Computed values

Within r2SCAN, MgAg3Ga6 [Cmc21] is found to have an EFG tensor eigenvalue V_zz for Mg of 0.93 ×10²¹ V/m², an electric field gradient asymmetry η at the magnesium nucleus of 0.95, a modulus of the magnesium nuclear quadrupole coupling e²Qq/h of 4.50 MHz and a maximum magnesium nuclear quadrupole resonance (NQR) frequency of 1.20 MHz.